Computed values

With vdW-DF-cx, we obtain for intermetallic IrCoZn<sub>6</sub> [Pmm2, #25] a N(E) within ~0.4 eV of E<sub>F</sub> of 0.431 states/eV per atom.
With r2SCAN, we obtain for a neutral scandium-on-ruthenium antisite (ScRu) in intermetallic Sc<sub>3</sub>RuAl<sub>2</sub> [P4/mmm, #123] (simulation box of 24 atoms) a N(E) within ~0.4 eV of E<sub>F</sub> of 0.490 states/eV per atom.